Crystal	Symmetry	Case	Theory	Remark	Result	measured
Gd2MgHfO6	Ibca	(111) surface	HSE06, as a correction to r2SCAN	-	HSE06 electron affinity 1.63 eV; ionization energy (HSE06) 6.73 eV	-
LiBa2Mg2Al5N8(1 0 0) surface	P-1, no. 2	-	HSE06, as a correction to r2SCAN	about 1.0 eV more on a face of like energy	HSE06 electron affinity -0.50 eV; HSE06 ionization potential of the most stable surface 3.08 eV	-
RbLiO	P63/mmc	(10-11) surface	HSE06, as a correction to r2SCAN	-	HSE06 electron affinity -2.05 eV; HSE06 ionization potential of the most stable surface 1.79 eV	-
beta-MgMoO4	C2/m	(110) surface	HSE06, as a correction to r2SCAN	-	HSE06 electron affinity 2.65 eV; HSE06 ionization potential of the most stable surface 8.04 eV	-
AlN (aluminum nitride)	-	(10-10) face	HSE06, as a correction to r2SCAN	-	HSE06 electron affinity 1.04 eV; HSE06 ionization potential of the most stable surface 6.66 eV	AlN (P63mc): ionisation energy 9.5 eV (air-exposed epitaxial film, unchanged after sputter and anneal, synchrotron ARUPS); AlN (wurtzite, P63mc): electron affinity 1.9 eV (298 K)
RaBa3SrO(O2)4(0 0 1) surface	P4/nmm, no. 129	-	HSE06, as a correction to r2SCAN	-	HSE06 electron affinity 1.57 eV	-
RaSn2O5 (radium tin oxide)	P2_1/c, no. 14	(0 1 0) face	HSE06, as a correction to r2SCAN	-	HSE06 electron affinity 1.83 eV; HSE06 ionization potential of the most stable surface 5.84 eV	-
ilmenite LiNbO3(0001) surface	-	-	HSE06, as a correction to r2SCAN	-	HSE06 electron affinity 2.13 eV; HSE06 ionization potential of the most stable surface 7.74 eV	LiNbO3 (R3c): electron affinity 1.5 eV